Computed values

[DFT-LDA] HfWCo2Si2 (space group #26): density of states within about 0.4 eV of the Fermi energy = 0.539 states/eV per atom
[DFT (PBEsol)] IrCo3 (space group #65), Zn atom occupying a Co lattice site (ZnCo) (next to 8 Co and 4 Ir), 16.7% Zn doping: density of states within about 0.4 eV of the Fermi energy = 1.445 states/eV per atom, spin polarization P close to the Fermi level = -37.88 %, net spin magnetic moment per cell = 7.423 Bohr magnetons, largest on-site spin moment = 1.643 Bohr magnetons
[DFT (PBEsol)] ScTiCo4 (space group #216): density of states within about 0.4 eV of the Fermi energy = 1.332 states/eV per atom, spin polarization P close to the Fermi level = -29.75 %, largest on-site spin moment = 0.754 Bohr magnetons
[revPBE] Si3C2Ge (space group Pmm2), neutral C vacancy (site 2 of 3), 24-atom cell: density of states within about 0.4 eV of the Fermi energy = 0.172 states/eV per atom
[DFT (PBEsol)] Ti2AuCu (space group #99), Zr atom occupying a Ti lattice site (ZrTi) (next to 2 Au, 4 Cu and 8 Ti), 25% Zr doping: density of states within about 0.4 eV of the Fermi energy = 0.596 states/eV per atom
[DFT (PBEsol)] niobium indium carbide MAX phase (space group #194), Cd atom occupying an In lattice site (CdIn), 12.5% Cd doping: density of states within about 0.4 eV of the Fermi energy = 0.423 states/eV per atom
[DFT (PBEsol)] GeSiCSn (space group #160), neutral native Ge interstitial (Ge_i), 28-site supercell: density of states within about 0.4 eV of the Fermi energy = 0.126 states/eV per atom
[DFT (PBE)] AgAl3 (space group #123), Si atom occupying an Al lattice site (SiAl) (next to 4 Ag and 8 Al), doped with 16.7% silicon and biaxially strained by -1% in the (001) plane: density of states within about 0.4 eV of the Fermi energy = 0.361 states/eV per atom
[DFT (PBEsol)] Ti8Si7Ge (space group #12), Ga atom occupying a Si lattice site (GaSi) (site 2 of 5), site fraction 1/14: density of states within about 0.4 eV of the Fermi energy = 0.601 states/eV per atom
[DFT (PBE)] Cu3Al (space group #123): density of states within about 0.4 eV of the Fermi energy = 0.294 states/eV per atom
[r2SCAN meta-GGA] tetragonal Zr2Fe, neutral Fe vacancy defect (VFe), 24-site supercell: density of states within about 0.4 eV of the Fermi energy = 1.030 states/eV per atom
[DFT (PBE)] AuIn2 (space group P4/nmm), neutral In vacancy (next to 1 Au and 12 In), 24-atom cell (remark: doubtful): density of states within about 0.4 eV of the Fermi energy = 0.394 states/eV per atom